1. H/Ge(100)-(2×1) (1 ML, one H per dimer atom), Sn atom (in C6H18N3Sn; bonded to 3 N, and to Ge of the surface) of the adsorbed product of the step Ge-H* + Sn(NMe2)4 → Ge-Sn(NMe2)3* + HNMe2, coverage 0.78 × 10¹⁴ cm⁻²: r2SCAN+rVV10 (remark: the product may have lower forms) shortest bond length Sn-N 2.03 Å, longest bond length Sn-N 2.05 Å, bond length Sn-Ge (to the surface) 2.62 Å, height above the adsorbate-free surface's top heavy atom 2.5 Å